Crystal & Space group & Case & Theory & Remark & Result \\
\hline
p(2×2) asymmetric-dimer reconstruction of clean Ge(100) & - & O atom (bonded to H and C, and to Ge of the surface) of intact adsorbed MeOH, surface concentration Γ = 0.78 nm⁻² & r2SCAN on r2SCAN+rVV10 geometries & less sure, as electrons probably drifted into a level that the hole pulls down & Bader charge of O (with the core hole, counting its charge) -0.78 e; adsorbate's gain of Bader electrons with the core hole (which overstates the charge transfer) 0.28 \\
gaseous MnO2⁺ & - & triplet, cation of: manganese dioxide & r2SCAN-D4//ωB97X-D3(BJ) & the singlet is spin-contaminated, so the true gap is probably about twice this; a ground state's spin is unsure & electronic energy of the singlet relative to the triplet 0.20 eV \\
dipolar dissociation (DD) channel e⁻ + SnClBr → Cl⁻ + [SnBr]⁺ + e⁻ (gas phase) & - & - & r2SCAN-D4//ωB97X-D3(BJ) & not checked against measurements & thermochemical threshold energy at 0 K 7.52 eV \\
the (112) surface of tetragonal (P42/nmc) HfO2 & - & indexed on the primitive cell, with water at a chemical potential of -1.0 eV from a free molecule's energy at 0 K, lowest termination found & r2SCAN+rVV10 & not checked against measurements & water coverage 8.2 H2O per nm² \\
amorphous In-Ga mixed oxide with a molar In-to-Ga ratio of 1:5 & - & H atom (neighbours Ga at 1.68 Å (which has 4 O), In at 2.01 Å (5 O); nearest O at 2.50 and 2.54 Å) at an O vacancy holding two H (charge 0; as two H on metals; the missing O was bonded to 1 In and 3 Ga; nearest metals Ga at 2.1 Å, Ga at 2.1 Å, In at 2.3 Å, Ga at 2.8 Å and In at 3.5 Å) & LAK on r2SCAN geometries & such values missed their lab check, which had only other elements; a learned potential made the glass & quadrupole coupling C_Q of ²H 0.082 MHz; field-gradient asymmetry η 0.03 \\
glassy phosphosilicate network of composition Si₃₂P₄O₇₄ with 0.125 P atoms per Si & - & reaction Si-O + HBr → Si-Br + H-O of one molecule with one Si-O bond, one typical bond, r = 1.61 Å, θ(Si–O–Si) = 158°, nearest neighbors of attacked Si: 4 O, of leaving O: 2 Si & r2SCAN+rVV10 & not checked against measurements; the glass is a bond-switching model & energy of the molecule beside the bond before it reacts (relative to the free gas and the empty glass) -0.20 eV \\
I⁻ production by DEA to gas-phase RhI₄ with RhI₃ as the neutral fragment & - & - & B2GP-PLYP-D3(BJ)//ωB97X-D3(BJ) & not checked against measurements; a ground state's spin is unsure & thermochemical threshold energy at 0 K -1.40 eV \\
pristine TiN(100) & - & reaction WCl5 → WCl4* + Cl* at a full inhibitor layer of aniline (bound by aniline → C6H6N* + ½ H2; 4.5 per nm²), simulation cell cross-section 1.78 nm² & rev-vdW-DF2//r2SCAN+rVV10 & not checked against measurements; the top may be a constrained point on the way into the layer & transition-state energy (relative to the separated reactants) 0.90 eV; shift of the transition-state energy by the inhibitor (inhibited less uninhibited surface, each at its best site) 5.16 eV \\
ZrO₂ in the polar orthorhombic Pca2_1 phase & - & (001) film, biaxial strain ε = 0%, uniform switching, spacer layer becoming polar and polar layer becoming spacer & r²SCAN & not checked against measurements & switching barrier 42.4 meV per formula unit; spontaneous polarization (half the charge switched along c) 51.7 μC/cm² \\
adatom of W on free-standing monolayer WS2 (2H) under 2% biaxial compression & - & - & HSE06 & a charge is only barely stable & most stable charge with Fermi level in mid gap 0.00 e; highest stable charge 1 e; lowest stable charge -1 e \\
glassy InGaZnO₄ & - & O atom (bonded to 2 In and 2 Ga at 1.96 to 2.17 Å), undefected host, quenched structure no. 7 & HSE06 on r2SCAN geometries & such values missed their lab check; a learned potential made the glass & quadrupole coupling C_Q of ¹⁷O 1.40 MHz \\
gaseous TiCl2(OH)⁻ & - & triplet, anion of: dichloro(hydroxo)titanium & ωB97X-D3(BJ) & a structure keeps a stray imaginary mode & zero-point energy 0.354 eV; highest harmonic wavenumber 4037 cm-1 \\
Ge–Hg pair (neutral atoms, isolated) & - & lowest state found, E(AB) − E(A) − E(B) & scalar-relativistic MP2 & not checked against measurements & interaction energy (1.5 Å apart) 21.55 eV; interaction energy (1.6 Å apart) 13.55 eV; interaction energy (1.8 Å apart) 5.026 eV; interaction energy (2 Å apart) 1.446 eV; interaction energy (2.2 Å apart) 0.056 eV; interaction energy (2.4 Å apart) -0.380 eV \\
interstitial H in amorphous In-Ga oxide (In:Ga = 3:1) & - & 180-atom sample no. 2 & DD-PBE0 & a learned potential made the glass; not checked against measurements & transition level below conduction band (+1/-1, between each charge's most stable site, counting only the hydride at -1) -0.83 eV; transition level below conduction band (+1/-1, between each charge's most stable site) -0.54 eV \\
the reaction Ru(acac)* + O* → Ru* + CH3C(O)2CHC(CH3)O* on Ru(10-11) & - & acac: acetylacetonate & optB88-vdW//rev-vdW-DF2 & this method puts whole depositions too far uphill; close to its periodic image, so may depend on the cell's size & reaction energy (each species adsorbed separately) 0.75 eV \\
cubic PtAl & #198 & unsupported 0.84-nm-thick nanosheet with (111) faces, made, 12-atomic-layer slab, asymmetrically terminated, top ending in Pt and truncated 0.87 Å above the next Al layer, 300 K, J ∥ [12̄1] & RPBE on rescaled r2SCAN geometries & not checked against measurements & ballistic conductance per width (Fermi level shifted by -0.2 eV) 3.80 G₀/nm; ballistic conductance per width (Fermi level shifted by -0.1 eV) 3.43 G₀/nm; ballistic conductance per width (Fermi level shifted by +0.1 eV) 2.10 G₀/nm; ballistic conductance per width (Fermi level shifted by +0.2 eV) 2.49 G₀/nm \\
the gas-phase dissociative electron attachment e⁻ + GeH2Et2 → GeH2Et + C2H5⁻ & - & - & r2SCAN-D4//ωB97X-D3(BJ) & not checked against measurements & thermochemical threshold energy at 0 K 3.34 eV \\
reaction [VO₂(H₂O)₄]⁺ + H₃PO₄ ⇌ [VO₂(H₃PO₄)(H₂O)₃]⁺ + H₂O in aqueous solution & - & ligand, in any protonation state: phosphate & LC-ωPBE-D3(BJ)/SMD//B3LYP-D4 with no outer waters & not checked against measurements, and ωB97M-V/SMD's mean absolute error on binding constants is 8.1 log units & log10 of the equilibrium constant at 25 °C 1.3 \\
amorphous In-Ga-Zn-O (In:Ga:Zn = 1:3:6) & - & O atom (bonded to 1 In, 1 Ga and 2 Zn at 1.93 to 2.10 Å), undefected host, quenched structure no. 2 & LAK on r2SCAN geometries & such values missed their lab check; a learned potential made the glass & quadrupole coupling C_Q of ¹⁷O -2.42 MHz \\
adsorbed Si atom on Si-precovered Rh(111), precoverage 9.9 × 10¹⁴ cm⁻² & - & cell cross-section 1.01 nm^2 & RPBE//rev-vdW-DF2 & the same calculation in rev-vdW-DF2 missed its lab check on clean surfaces & formation energy (against SiH4(g) and H2(g)) -0.34 eV; change in adsorption energy from the clean surface (positive if weaker) 0.71 eV \\
H_i near the a-Hf₀.₅Zr₀.₅O₂/a-SiO₂ interface & - & on the a-SiO₂ side, 1.3 Å from interface 1, bonds: 1 O at charge +1, 1 Si at charge -1 & HISS & one site in one model; a metastable level in HSE06; the H stays a proton, with its electrons on the stack's own atoms; the same calculation in HSE06 missed its lab check & transition level above valence band of amorphous Hf0.5Zr0.5O2 (+1/0) 5.85 eV \\
(2×2) phase of fcc-site O on Ir(111) at 1/4 ML coverage & - & Cl atom (bonded to B, and to Ir of the surface; one of 2 alike) of intact adsorbed BCl3, surface concentration Γ = 0.98 nm⁻² & r2SCAN ΔSCF on r2SCAN+rVV10 geometries & its lab check passed, but had no case like this; partly dissociated, with a bond stretched by over 18%; a bond of the surface opens & core-level Cl 2p3/2 binding energy (from the Fermi level, calibrated to one measured line) 198.07 eV \\
amorphous Al2O3 with 7.2 F per nm² & - & reaction SiMe3(NMe2) → SiMe3* + NMe2* (SiMe3(NMe2) = (dimethylamino)trimethylsilane), 1.11 nm² cell, gas at 10 Pa & transition-state theory on rev-vdW-DF2//r2SCAN+rVV10 & this method missed its lab check on sticking probabilities; one patch of a glass that a learned potential made; the slab has a lower form; with estimated vibrations & log10 of the rate constant of the reaction from the adsorbed state in s⁻¹ (250 °C) -6.7 \\
first transition state for Ga–P bond cleavage in Ga(OH)₂(H₂O)-PH₂ (GaP cluster model) by HF in water & - & 6 further explicit waters, etchant at 1 mol/L, a path on which the metal first binds the new group; at this point: Ga-F forms & B3LYP-D4/C-PCM & - & Ga-P distance (bond to the leaving group) 2.327 Å; magnitude of the imaginary frequency 80 cm-1; Ga-F distance (forming bond) 2.456 Å; angle between the forming bond and the bond to the leaving group 80 degrees \\